Simulation summary

[HSE06 on r2SCAN geometries] a-InGaO (In:Ga = 3:1), metal with the most spin at an O vacancy (charge +1) (remark: not checked against measurements; a learned potential made the glass; this method's Ga and In couplings were 30 to 70% too small in two measured radicals; the isotropic part lacks core polarization; such forms are almost never the stable ones; some sites may ionize in a larger cell): isotropic ⁶⁹Ga hyperfine coupling (mean over 9 sites where that is Ga) = 1593 MHz, isotropic ⁶⁹Ga hyperfine coupling (lowest of 9 sites where that is Ga) = 977 MHz, isotropic ⁶⁹Ga hyperfine coupling (highest of 9 sites where that is Ga) = 2331 MHz, scatter (1σ) of the isotropic ⁶⁹Ga hyperfine coupling (over 9 sites where that is Ga) = 472 MHz
[HSE06 on r2SCAN geometries] amorphous InGaZnO4 of low density (4.75 g/cm³), Ga atom (neighbours O at 1.82, 1.83 and 1.88 Å; nearest metal In at 3.12 Å; 1.8 Å from the defect) with the most spin in its sphere at an O vacancy holding one H (charge 0; as H on metal; the missing O was bonded to 2 In and 1 Ga; nearest metals Ga at 1.8 Å, In at 2.2 Å, In at 2.4 Å, Ga at 3.3 Å and Zn at 3.3 Å) (remark: not checked against measurements; a learned potential made the glass; it may ionize in a larger cell; this method's Ga and In couplings were 30 to 70% too small in two measured radicals; the isotropic part lacks core polarization; this form is never the stable one in HSE06): Fermi contact term of the ⁶⁹Ga nucleus = 2278 MHz, smallest-magnitude ⁶⁹Ga A-tensor principal value = 2223 MHz, gallium-69 principal hyperfine parameter A of intermediate magnitude = 2225 MHz, principal ⁶⁹Ga hyperfine coupling constant of largest magnitude = 2386 MHz
[r2SCAN] a-GaZnO (Ga:Zn = 1:2), Ga atom (neighbours O at 1.87, 1.96, 2.00 and 2.21 Å; nearest metal Zn at 2.86 Å; 1.7 Å from the defect) with the most spin in its sphere at an O vacancy (charge +1; the missing O was bonded to 1 Ga and 2 Zn; nearest metals Ga at 1.7 Å, Zn at 1.9 Å, Zn at 2.3 Å, Ga at 3.0 Å and Ga at 3.5 Å) (remark: not checked against measurements; a learned potential made the glass; this method's Ga and In couplings were 30 to 70% too small in two measured radicals; the isotropic part lacks core polarization; this form is never the stable one in HSE06): Fermi contact term of the ⁶⁹Ga nucleus = 2022 MHz, smallest-magnitude ⁶⁹Ga A-tensor principal value = 1968 MHz, gallium-69 principal hyperfine parameter A of intermediate magnitude = 1971 MHz, principal ⁶⁹Ga hyperfine coupling constant of largest magnitude = 2126 MHz
[r2SCAN] amorphous Ga-Zn oxide (Ga:Zn = 5:1), Ga atom (neighbours O at 1.82, 1.83, 1.86 and 1.88 Å; H at 2.19 Å; nearest metal Ga at 3.01 Å; 2.19 Å from the defect) at interstitial H (charge 0; as H on metal; nearest metals Zn at 1.9 Å, Ga at 1.9 Å, Ga at 2.2 Å, Ga at 2.9 Å and Zn at 2.9 Å) (remark: a learned potential made the glass; this method's Ga and In couplings were 30 to 70% too small in two measured radicals; the isotropic part lacks core polarization; this form is never the stable one in HSE06): Fermi contact term of the ⁶⁹Ga nucleus = -58.7 MHz, smallest-magnitude ⁶⁹Ga A-tensor principal value = -56.6 MHz, gallium-69 principal hyperfine parameter A of intermediate magnitude = -59.1 MHz, principal ⁶⁹Ga hyperfine coupling constant of largest magnitude = -60.2 MHz